{"compound": "a-SiO2 functionalized with OH at 4.1 groups/nm²", "system": "surface O atom (bonded to Si, and to Hf of the adsorbate; 0.6 Å below the adsorbate-free surface's top heavy atom; one of 2 alike) beside the adsorbed product of the step O-H* + O-Hf(NEt2)3* → (O)2Hf(NEt2)2* + HNEt2 (earlier: Hf(NEt2)4 binds at O-H and loses NEt2 as HNEt2), surface coverage 0.69 nm⁻²", "method": "r2SCAN+rVV10", "remark": "one small patch, and a learned potential made the glass; the surface is metastable, as it has a lower form; the product may have lower forms", "bond length O-Si [Å]": 1.59, "bond length O-Hf (to the adsorbate) [Å]": 1.98}